AuPSe2 (Pm), lattice fixed to that of AuPS2 by r2SCAN+D3(BJ) → average nearest-neighbour interatomic distance 2.211 Å, mean first-shell distance ⟨R⟩ for the Se site 2.232 Å
Nb2Ir2In (P4/mbm), on the lattice of Nb2Co2In by DFT-r2SCAN → average nearest-neighbour interatomic distance 2.557 Å, mean distance d_avg of the 11 nearest atoms from the Ir site 2.705 Å
PtLaPO (P4/nmm), lattice fixed to that of LaPtAsO by DFT-r2SCAN → average nearest-neighbour interatomic distance 2.418 Å, mean distance d_avg of the 4 nearest atoms from the P site 2.413 Å
TlSc2RbSe4 (P-6m2), lattice fixed to that of RbY2TlSe4 by DFT-HSE06 → average nearest-neighbour interatomic distance 2.977 Å, mean distance d_avg of the 6 nearest atoms from the Sc site 2.810 Å
Sn3SeTe2 (C2/c), on the lattice of Pb3SeTe2 by DFT-r2SCAN → average nearest-neighbour interatomic distance 3.060 Å, mean distance d_avg of the 6 nearest atoms from the Sn site 3.215 Å
CsIO3 (R3m), -0.8% biaxial strain in the (0001) plane by DFT-r2SCAN (remark: doubtful: two programs disagree under PBEsol) → average nearest-neighbour interatomic distance 2.093 Å, shortest bond length from O to its first coordination sphere 1.813 Å, longest O bond length in the first coordination shell 1.813 Å
Al6NiIr3Co2 (Pm), lattice fixed to that of Co2Cu3NiAl6 by DFT-r2SCAN → average nearest-neighbour interatomic distance 2.460 Å, mean distance d_avg of the 14 nearest atoms from the Ir site 2.692 Å
CdO (P42/mmc) by DFT-r2SCAN → average nearest-neighbour interatomic distance 2.219 Å, a 3.309 Å, cell length c 5.913 Å, mean distance d_avg of the 4 nearest atoms from the Cd site 2.219 Å
RhHf2 (I4/mmm), lattice fixed to that of Ti2Rh by DFT-r2SCAN → average nearest-neighbour interatomic distance 2.660 Å, mean distance d_avg of the 14 nearest atoms from the Hf site 2.898 Å
Pb8Si7C (R3m), lattice fixed to that of Sn8Si7C by DFT-r2SCAN → average nearest-neighbour interatomic distance 2.468 Å, mean first-shell distance ⟨R⟩ for the Pb site 2.626 Å
Y2CoNi4Si3 (P-4m2), +2% uniaxial strain along [100], other dimensions held by DFT-r2SCAN → average nearest-neighbour interatomic distance 2.460 Å, shortest bond length from Y to its first coordination sphere 3.038 Å, longest Y bond length in the first coordination shell 3.124 Å
ordered Ba0.5Sr0.5AgP0.5Sb0.5 (Imm2), lattice fixed to that of BaSrAg2AsSb by DFT-r2SCAN → average nearest-neighbour interatomic distance 2.945 Å, mean distance d_avg of the 3 nearest atoms from the P site 2.720 Å
PbGeSi3 (Imm2), on the lattice of SnGeSi3 by DFT-r2SCAN → average nearest-neighbour interatomic distance 2.413 Å, mean distance d_avg of the 4 nearest atoms from the Pb site 2.608 Å
BiLaO4 (C2/c), [010] axis strained by +1%, remaining dimensions unchanged by DFT-HSE06 → average nearest-neighbour interatomic distance 2.100 Å, shortest bond length from Bi to its first coordination sphere 2.020 Å, longest Bi bond length in the first coordination shell 2.361 Å
LuAsSb (P4/nmm), lattice fixed to that of CeAsSb by DFT-PBEsol → average nearest-neighbour interatomic distance 2.867 Å, mean distance d_avg of the 9 nearest atoms from the Lu site 3.137 Å
In3GaAs4 (Amm2), +4.5% biaxial strain in the (001) plane, other dimensions held by DFT-PBEsol → average nearest-neighbour interatomic distance 2.630 Å, shortest bond length from As to its first coordination sphere 2.567 Å, longest As bond length in the first coordination shell 2.765 Å
PdNiCuSn (Pmmm), +2.4% shear strain between [001] and [010] by DFT-r2SCAN → average nearest-neighbour interatomic distance 2.666 Å, shortest bond length from Cu to its first coordination sphere 2.666 Å, longest Cu bond length in the first coordination shell 2.780 Å
Ti2TaS2Se4 (Cm), biaxially strained by -1.5% in the (001) plane, cell otherwise fixed by r2SCAN+D3(BJ) → average nearest-neighbour interatomic distance 2.471 Å, shortest bond length from Ta to its first coordination sphere 2.423 Å, longest Ta bond length in the first coordination shell 2.579 Å
Sc3AsSeS (Imm2), biaxially strained by -1.5% in the (001) plane, cell otherwise fixed by DFT-r2SCAN → average nearest-neighbour interatomic distance 2.622 Å, shortest bond length from Sc to its first coordination sphere 2.592 Å, longest Sc bond length in the first coordination shell 2.771 Å
SeO4 (C2/c) by rVV10 (remark: not the ground state; doubtful) → average nearest-neighbour interatomic distance 1.702 Å, b 5.634 Å
Bi2Sb4SeTe8 (P3m1), +4.5% [1-100]/[11-20] shear strain by HSE06+D3 → average nearest-neighbour interatomic distance 2.973 Å, shortest bond length from Bi to its first coordination sphere 3.013 Å, longest Bi bond length in the first coordination shell 3.225 Å
ZrHfCSi (R3m), lattice fixed to that of HfTaCSi by DFT-r2SCAN → average nearest-neighbour interatomic distance 2.365 Å, mean distance d_avg of the 3 nearest atoms from the Zr site 2.275 Å
A15 V3Ge, +3.6% [110]/[001] shear strain by DFT-r2SCAN → average nearest-neighbour interatomic distance 2.437 Å, shortest bond length from V to its first coordination sphere 2.366 Å, longest V bond length in the first coordination shell 2.994 Å
C13H6Se12 (P-1), lattice fixed to that of C13H6S12 by rVV10 → average nearest-neighbour interatomic distance 1.491 Å, mean distance d_avg of the 2 nearest atoms from the Se site 1.930 Å
Cu2SO3 (P21/c), biaxially strained by +1.6% in the (010) plane, cell otherwise fixed by DFT-r2SCAN → average nearest-neighbour interatomic distance 1.711 Å, shortest bond length from S to its first coordination sphere 1.522 Å, longest S bond length in the first coordination shell 1.536 Å
ordered AlP0.2As0.8 (R-3m), [0001] axis strained by +3.6%, remaining dimensions unchanged by DFT-r2SCAN → average nearest-neighbour interatomic distance 2.621 Å, shortest bond length from As to its first coordination sphere 2.637 Å, longest As bond length in the first coordination shell 2.682 Å
Hf2WAl2Ga (C2/m), +2.25% shear strain between [001] and [010] by DFT-r2SCAN → average nearest-neighbour interatomic distance 2.758 Å, shortest bond length from W to its first coordination sphere 2.638 Å, longest W bond length in the first coordination shell 2.668 Å
Sn5Au6 (C2/c), lattice fixed to that of Cu6Sn5 by DFT-PBEsol → average nearest-neighbour interatomic distance 2.569 Å, mean first-shell distance ⟨R⟩ for the Au site 2.681 Å
ordered RbPbAs0.5P0.5 (R3m), lattice fixed to that of Cs2Pb2AsP by DFT-HSE06 → average nearest-neighbour interatomic distance 3.001 Å, mean distance d_avg of the 3 nearest atoms from the Rb site 3.376 Å
Ga2Co4Y2La (C2/m), [001] axis strained by +2.25%, remaining dimensions unchanged by DFT-r2SCAN → average nearest-neighbour interatomic distance 2.566 Å, shortest bond length from La to its first coordination sphere 2.681 Å, longest La bond length in the first coordination shell 2.681 Å
CuPt (C2), lattice fixed to that of NiCu by DFT-PBEsol → average nearest-neighbour interatomic distance 2.427 Å, mean distance d_avg of the 12 nearest atoms from the Pt site 2.487 Å
Hf2Zr3N4 (P-3m1), +3% biaxial strain in the (0001) plane, other dimensions held by DFT-r2SCAN → average nearest-neighbour interatomic distance 2.308 Å, shortest bond length from Hf to its first coordination sphere 2.267 Å, longest Hf bond length in the first coordination shell 2.303 Å